| Compound | Symmetry | Theory | r2SCAN electronic dielectric constant |
|---|---|---|---|
| tetragonal CdGeN₂ (cadmium germanium nitride) | I-42d | r²SCAN | 6.31 |